{"compound": "In2O3(111) (bixbyite), fluorinated with 10.1 F atoms per nm²", "system": "etch step *InF4 + HCl(g) → *InF4-Cl + H (on 1 F) (HCl splitting its H-Cl bond), 1.78 nm² cell", "method": "RPBE//r2SCAN+rVV10", "remark": "not checked against measurements; a barrierless path may exist; other bonds change too; the product isn't quite the equation's; the surface has many forms, and lower ones may exist", "reverse barrier [eV]": 0.32}
{"compound": "bare anatase TiO2(001)", "system": "etch step CHF3(g) → CF2 (near the surface, with no covalent bond to it) + F (on 1 Ti) + H (on 1 O), with the surface's Ti-O parted (CHF3 breaking its C-F bond), 1.28 nm² cell", "method": "RPBE//r2SCAN+rVV10", "remark": "not checked against measurements; a higher saddle may lie on the way; other bonds change too; the saddle covers only a later part of the step; the saddle covers only part of the step; the surface is metastable, as it has a lower form", "reverse barrier [eV]": 0.17}
{"compound": "threefold-coordinated Ge atom bonded to three Si atoms near the interface of strain-relaxed Si0.75Ge0.25(001) with SiO2", "system": "0.5 Å into the Si0.75Ge0.25 from interface 2, total charge 0, reaction: Ge-H → bare Ge + H in a nearby bond", "method": "HISS", "remark": "one path at one site in one model; more than one step, with one saddle converged; the products have a lower arrangement; the same calculation in HSE06 missed its lab check", "reverse barrier [eV]": 0.40}
{"compound": "clean GaSb(110) surface", "system": "etch step *GaCl + HCl(g) → *GaCl-Cl + H (on 1 Sb) (HCl splitting its H-Cl bond; once the site has reacted with 1 HCl), 1.58 nm² cell", "method": "RPBE//r2SCAN+rVV10", "remark": "not checked against measurements; a higher saddle may lie on the way; other bonds change too; the product isn't quite the equation's; the saddle covers only a later part of the step; the saddle covers only part of the step", "reverse barrier [eV]": 0.57}
{"compound": "β-Si3N4(0001) with 6.0 NH2 and 6.0 NH per nm²", "system": "etch step (*N)2(*NH)Si(NH2) + HF(g) + NH3(g) → (*N)(*NH)SiF(NH2) + *NH + NH3(g) (HF breaking the Si-N back bond (to *N), with NH3 as the proton's relay), 1.50 nm² cell", "method": "ωB97M-V//r2SCAN+rVV10 with a CCSD(T) cluster correction", "remark": "r2SCAN+rVV10 missed its lab check on barriers", "reverse barrier height referenced to an intermediate [eV]": 0.41}
{"compound": "α-cristobalite SiO2(101) with 4.9 single silanols per nm²", "system": "reaction O-SiHCl2* + OH → O-SiCl2* + H2O (hydrogen abstraction by a radical; following O-H* + SiHCl3 → O-SiHCl2* + HCl; the grafted Si is bonded to one O of the surface), 1.63 nm² cell", "method": "r2SCAN+rVV10", "remark": "not checked against measurements; a higher saddle may lie on the way; depends by tenths of an eV on whether the radical is hydrogen-bonded; depends on whether the radical takes a hydrogen bond; the saddle covers only a later part of the step; the saddle covers only part of the step", "reverse activation barrier Ea,r with respect to the adsorbed products [eV]": 1.11}
{"compound": "Si(100)-(2×1), with one Cl on each dimer atom", "system": "etch step Cl(g) → Cl (on its neighbour Si), with none of the surface's bonds parted (the first reaction of Cl• near the Si-Si back bond of (*Si)2(*SiCl)SiCl; doped with As; As in place of a subsurface Si, two bonds from the site), 1.18 nm² cell", "method": "rev-vdW-DF2//r2SCAN+rVV10", "remark": "r2SCAN+rVV10 missed its lab check on barriers; a lower path may exist; another bond may react more easily; semilocal DFT tends to lower or remove radicals' barriers; the etchant has already bound at the start; the product is barely a minimum; the saddle covers only part of the step; the saddle may be that of another motion", "reverse barrier [eV]": 0.01}
{"compound": "SiO2 on (001)-oriented Si", "system": "Si dangling bond (backed by three Si, a centre of the Pb family) near the interface, 0.9 Å into the Si from interface 1, total charge 0, reaction: Si-F + H2O → Si-OH + HF", "method": "DFT-r2SCAN", "remark": "one path at one site in one model; the products have a lower arrangement; not checked against measurements", "reverse barrier [eV]": 0.82}
{"compound": "hydroxylated monoclinic HfO2 (-111) with terminal OH, bridging OH and H2O densities of 2.3, 2.3 and 2.3 nm⁻² respectively", "system": "reaction O-H* + SiH2(NEt2)2 → O-SiH2(NEt2)* + HNEt2 (first ligand exchange), 1.31 nm² cell", "method": "r2SCAN+rVV10", "remark": "this method missed its lab check on barriers; a lower path may exist; other bonds change too", "Eb,rev from an intermediate state [eV]": 1.48}
{"compound": "Br-terminated Ge(111) with one Br per top-layer Ge atom", "system": "etch step (*Ge)2GeBr2 + HF(g) → (*Ge)GeBr2F + *GeH (HF breaking the Ge-Ge back bond; once the site has reacted with 1 Br2), 1.25 nm² cell", "method": "HSE06-D3(BJ)//r2SCAN+rVV10", "remark": "r2SCAN+rVV10 missed its lab check on barriers; a barrierless path may exist; a higher saddle may lie on the way; an adsorbed atom starts beneath the surface; includes the strain of a crowded layer; its electronic state is in doubt; other bonds change too; the path was followed in a higher electronic state; the saddle covers only a later part of the step; the saddle covers only part of the step", "reverse barrier [eV]": 0.47}